Calculated properties

Q: What does PBEsol give for triclinic Rb3Cr3Se2S4 (space group P1, triclinic)?
A: The polycrystalline longitudinal sound velocity is 4.702 km/s, the polycrystalline transverse sound velocity is 2.683 km/s and the Debye temperature derived from elastic moduli is 317.8 K.

Q: What does PBEsol give for monoclinic Cu2Ga2Se2TeS (space group C2, monoclinic)?
A: The polycrystalline longitudinal sound velocity is 4.480 km/s, the polycrystalline transverse sound velocity is 2.369 km/s and the Debye temperature derived from elastic moduli is 282.1 K.

Task: estimate the PBEsol result for monoclinic MoTiSiGe3 (space group C2, monoclinic).
Answer: polycrystalline longitudinal sound velocity 6.253 km/s, polycrystalline transverse sound velocity 3.658 km/s and Debye temperature derived from elastic moduli 492.3 K

Task: estimate the MACE-MPA-0 (machine-learned potential) result for In3AlSb3As (space group Pmm2).
Answer: polycrystalline longitudinal sound velocity 3.664 km/s, polycrystalline transverse sound velocity 1.924 km/s and Debye temperature derived from elastic moduli 200.7 K

Q: What does PBEsol give for orthorhombic ZrV2Mo3 (space group Cmmm, orthorhombic)?
A: The polycrystalline longitudinal sound velocity is 5.565 km/s, the polycrystalline transverse sound velocity is 2.413 km/s and the Debye temperature derived from elastic moduli is 326.8 K.

Q: What does PBEsol give for Zr4AsP (space group Imma)?
A: The polycrystalline longitudinal sound velocity is 5.624 km/s, the polycrystalline transverse sound velocity is 2.946 km/s and the Debye temperature derived from elastic moduli is 370.2 K.

Q: What does PBEsol give for monoclinic Y2CoRh2Ge (space group C2/m, monoclinic)?
A: The polycrystalline longitudinal sound velocity is 5.078 km/s, the polycrystalline transverse sound velocity is 2.530 km/s and the Debye temperature derived from elastic moduli is 331.5 K.

Task: estimate the MACE-MPA-0 (machine-learned potential) result for cubic ZrV4W (space group F-43m, cubic).
Answer: polycrystalline longitudinal sound velocity 5.631 km/s, polycrystalline transverse sound velocity 2.648 km/s and Debye temperature derived from elastic moduli 357.5 K

Task: estimate the PBEsol result for LiCaZrAu (space group F-43m).
Answer: polycrystalline longitudinal sound velocity 4.059 km/s, polycrystalline transverse sound velocity 2.160 km/s and Debye temperature derived from elastic moduli 261.6 K

Task: estimate the PBEsol result for Ni2PtAu9 (space group C2/m).
Answer: polycrystalline longitudinal sound velocity 3.587 km/s, polycrystalline transverse sound velocity 1.397 km/s and Debye temperature derived from elastic moduli 187.8 K

Q: What does r2SCAN give for A15 Mo3Pt (space group Pm-3n)?
A: The polycrystalline longitudinal sound velocity is 5.585 km/s, the polycrystalline transverse sound velocity is 2.618 km/s and the Debye temperature derived from elastic moduli is 351.7 K.

Q: What does vdW-DF2 give for orthorhombic GaAl3Sb2As2 (space group Pmm2, orthorhombic)?
A: The polycrystalline longitudinal sound velocity is 4.624 km/s, the polycrystalline transverse sound velocity is 2.765 km/s and the Debye temperature derived from elastic moduli is 297.7 K.

Q: What does PBEsol give for tetragonal Cs2SnCl4IBr (space group I4mm, tetragonal)?
A: The polycrystalline longitudinal sound velocity is 2.175 km/s, the polycrystalline transverse sound velocity is 1.223 km/s and the Debye temperature derived from elastic moduli is 125.2 K.

Task: estimate the PBEsol result for monoclinic NbWTiC3 (space group Cm, monoclinic).
Answer: polycrystalline longitudinal sound velocity 7.141 km/s, polycrystalline transverse sound velocity 3.881 km/s and Debye temperature derived from elastic moduli 584.6 K

Q: What does MACE-MPA-0 (machine-learned potential) give for cubic ZrPtGe (space group F-43m, cubic)?
A: The polycrystalline longitudinal sound velocity is 4.878 km/s, the polycrystalline transverse sound velocity is 2.357 km/s and the Debye temperature derived from elastic moduli is 291.4 K.

Task: estimate the PET-OMAD-S (machine-learned potential) result for cubic PtCu3 (space group Pm-3m, cubic).
Answer: polycrystalline longitudinal sound velocity 4.510 km/s, polycrystalline transverse sound velocity 2.144 km/s and Debye temperature derived from elastic moduli 310.9 K

Task: estimate the EAM (force field) result for TaPtCu4 (space group F-43m).
Answer: polycrystalline longitudinal sound velocity 4.464 km/s, polycrystalline transverse sound velocity 2.207 km/s and Debye temperature derived from elastic moduli 315.3 K

Q: What does PBEsol give for trigonal Nb7MoC4 (space group P3m1, trigonal)?
A: The polycrystalline longitudinal sound velocity is 6.830 km/s, the polycrystalline transverse sound velocity is 3.587 km/s and the Debye temperature derived from elastic moduli is 500.3 K.

Task: estimate the r2SCAN result for Ru3ZrSi2 (space group P-3m1).
Answer: polycrystalline longitudinal sound velocity 6.596 km/s, polycrystalline transverse sound velocity 3.445 km/s and Debye temperature derived from elastic moduli 476.7 K

Q: What does PET-OMat-S (machine-learned potential) give for cubic VMg3Se4 (space group P-43m, cubic)?
A: The polycrystalline longitudinal sound velocity is 3.128 km/s, the polycrystalline transverse sound velocity is 1.639 km/s and the Debye temperature derived from elastic moduli is 177.5 K.

Task: estimate the PBEsol result for orthorhombic TiVGe4 (space group F222, orthorhombic).
Answer: polycrystalline longitudinal sound velocity 5.979 km/s, polycrystalline transverse sound velocity 3.597 km/s and Debye temperature derived from elastic moduli 482.0 K

Q: What does PET-MAD-S 1.6 (machine-learned potential) give for cubic ScAlF6 (space group Fm-3m, cubic)?
A: The polycrystalline longitudinal sound velocity is 8.121 km/s, the polycrystalline transverse sound velocity is 4.457 km/s and the Debye temperature derived from elastic moduli is 614.7 K.

Q: What does PBEsol give for tetragonal Na2InGaSe4 (space group I-4, tetragonal)?
A: The polycrystalline longitudinal sound velocity is 3.008 km/s, the polycrystalline transverse sound velocity is 1.386 km/s and the Debye temperature derived from elastic moduli is 153.1 K.

Task: estimate the PBEsol result for triclinic Zn3CdAl4As4O4 (space group P1, triclinic).
Answer: polycrystalline longitudinal sound velocity 5.020 km/s, polycrystalline transverse sound velocity 2.453 km/s and Debye temperature derived from elastic moduli 320.2 K

Task: estimate the PBEsol result for orthorhombic InGa3PSb2As (space group Pmm2, orthorhombic).
Answer: polycrystalline longitudinal sound velocity 4.346 km/s, polycrystalline transverse sound velocity 2.456 km/s and Debye temperature derived from elastic moduli 273.8 K

Q: What does HISS give for monoclinic Rb2Zn2OSeS (space group Cm, monoclinic)?
A: The polycrystalline longitudinal sound velocity is 3.689 km/s, the polycrystalline transverse sound velocity is 2.147 km/s and the Debye temperature derived from elastic moduli is 249.3 K.

Task: estimate the r2SCAN result for rhombohedral MoPd3Se8 (space group R-3, rhombohedral).
Answer: polycrystalline longitudinal sound velocity 4.472 km/s, polycrystalline transverse sound velocity 2.212 km/s and Debye temperature derived from elastic moduli 273.0 K

Task: estimate the PET-OMat-S (machine-learned potential) result for cubic Sc2NiAg (space group Fm-3m, cubic).
Answer: polycrystalline longitudinal sound velocity 4.658 km/s, polycrystalline transverse sound velocity 2.136 km/s and Debye temperature derived from elastic moduli 273.0 K

Q: What does PBEsol give for orthorhombic In2GaAl3Sb6 (space group C222, orthorhombic)?
A: The polycrystalline longitudinal sound velocity is 4.107 km/s, the polycrystalline transverse sound velocity is 2.285 km/s and the Debye temperature derived from elastic moduli is 241.9 K.

Q: What does PET-OMat-S (machine-learned potential) give for cubic TiRhP (space group F-43m, cubic)?
A: The polycrystalline longitudinal sound velocity is 6.145 km/s, the polycrystalline transverse sound velocity is 2.893 km/s and the Debye temperature derived from elastic moduli is 385.6 K.

Task: estimate the PBEsol result for monoclinic BaSr5Ni2O8 (space group C2, monoclinic).
Answer: polycrystalline longitudinal sound velocity 5.275 km/s, polycrystalline transverse sound velocity 2.921 km/s and Debye temperature derived from elastic moduli 388.2 K

Task: estimate the MACE-MPA-0 (machine-learned potential) result for Ca3AlO (space group Pm-3m).
Answer: polycrystalline longitudinal sound velocity 6.125 km/s, polycrystalline transverse sound velocity 3.554 km/s and Debye temperature derived from elastic moduli 413.0 K